First-principles data

Calculations on the reaction O-H* + Mo(PhEt)2 → O-Mo(PhEt)(PhEt·H)* (Mo(PhEt)2 = bis(ethylbenzene)molybdenum) on a-SiO2 with a surface OH coverage of 4.1 per nm² (1.45 nm² cell, gas at 10 Pa) with transition-state theory on optB88-vdW//r2SCAN+rVV10 (remark: r2SCAN+rVV10 missed its lab check on sticking probabilities; a lower path may exist; an approximate top, which may be no true saddle; one patch of a glass that a learned potential made; the product can fall back, so it assumes a further step that takes 1 s; the slab has a lower form) yield a log10(net TOF / s⁻¹) at 150 °C, without competing reactions of -0.4, a log10(net TOF / s⁻¹) at 250 °C, without competing reactions of -2.2, a log10(net TOF / s⁻¹) at 350 °C, without competing reactions of -4.4 and a log10(net TOF / s⁻¹) at 450 °C, without competing reactions of -5.9.